{"compound": "(101) surface of α-cristobalite SiO2 with 4.9 Q³ silanols per nm²", "system": "reaction O-H* + [Cu(iPr-amd)]2 → O-Cu2(iPr-amd)* + HiPr-amd (first ligand exchange; iPr-amd = N,N'-diisopropylacetamidinato), lateral cell size 1.63 nm²", "method": "transition-state theory on HSE06-D3(BJ)//r²SCAN+rVV10", "remark": "r2SCAN+rVV10 missed its lab check on barriers; the products lie above the transition state", "log10 of the rate constant (s⁻¹) for reaction from the adsorbed state at 100 °C": 6.4, "log10 of the rate constant (s⁻¹) for reaction from the adsorbed state at 200 °C": 7.7, "log10 of the rate constant (s⁻¹) for reaction from the adsorbed state at 300 °C": 8.5, "log10 of the rate constant (s⁻¹) for reaction from the adsorbed state at 400 °C": 9.0}
{"compound": "overall reaction TiCl4(g) + 12 SiH2I2(g) = TiSi2(s) + 6 SiI4(g) + 4 SiH3Cl(g) + 6 H2(g)", "method": "RPBE//rev-vdW-DF2", "remark": "this method missed its lab check, putting depositions too far uphill", "electronic contribution to the reaction energy [eV]": 1.15, "Gibbs free energy of reaction at 200 °C and 1 bar partial pressure of each gas [eV]": 0.46, "Gibbs free energy of reaction at 300 °C and 1 bar partial pressure of each gas [eV]": 0.35, "Gibbs free energy of reaction at 400 °C and 1 bar partial pressure of each gas [eV]": 0.22}